| compound | symmetry | method | remark | net magnetization [μ_B/atom] |
|---|---|---|---|---|
| alpha-Cu(IO3)2 | - | r2SCAN+D4 | the magnetic order is undecided | 0.1 |
| CrMn5C2 | Pmn21 | PBE | - | 0.0 |
| Cr3Ir4O14 | P42/mnm | r2SCAN+U | the magnetic order is undecided | 0.1 |
| RbAlH2 | Cmcm | HSE06 | - | 0.0 |
| W3BP2 | Fdd2 | PBE | - | 0.0 |
| MnRhIr | P4/mmm | r2SCAN | the magnetic order is undecided | 0.2 |
| Ge2ON2 | Cmc21 | r2SCAN | - | 0.0 |
| CoF3 | C2/m | r2SCAN+U | - | 0.0 |